DFT results

Hartree-Fock run on Zr2Ge3SiN8 [R3m], Sb-for-Si substitution, 1-in-4 replacement finished: net spin moment of the cell = 1 μB, largest spin moment on one atom = 0.500 μB
PBEsol run on PtAgO2 [P2/m], Pd-for-Ag substitution (site 2 of 2), 1-in-6 replacement (remark: doubtful: it relaxed to a cell whose proportions differ from the given one's by over 8%) finished: net spin moment of the cell = 0.996 μB, largest spin moment on one atom = 0.419 μB
r²SCAN run on stannite Cu2CdGeTe4, Ni-for-Cd substitution, 1-in-4 replacement (remark: doubtful: the moment doesn't fit the electron count, so bands are partly filled on this k-mesh) finished: net spin moment of the cell = 1.185 μB, largest spin moment on one atom = 0.822 μB
SOGGA run on In4PAs3 [P2221], Si-for-As substitution (site 3 of 3), 1-in-12 replacement (remark: doubtful) finished: net spin moment of the cell = 0.191 μB, largest spin moment on one atom = 0.026 μB
OFR2 run on ScGa2Al3N6 [P3m1], O-for-N substitution (site 4 of 6), 1-in-18 replacement finished: net spin moment of the cell = 0.920 μB, largest spin moment on one atom = 0.155 μB
r2SCAN+rVV10 run on WMoSe2Te2 [P-3m1], Nb-for-W substitution, 1-in-6 replacement (remark: doubtful) finished: net spin moment of the cell = 0.198 μB, largest spin moment on one atom = 0.045 μB
TASK run on HfTi2O6 [P1], neutral missing O atom (site 1 of 6), supercell of 36 atoms finished: net spin moment of the cell = 2 μB, largest spin moment on one atom = 0.779 μB
LDA run on SrH4O2Cl2 [C2/c], S-for-Cl substitution, 1-in-8 replacement finished: net spin moment of the cell = 1 μB, largest spin moment on one atom = 0.716 μB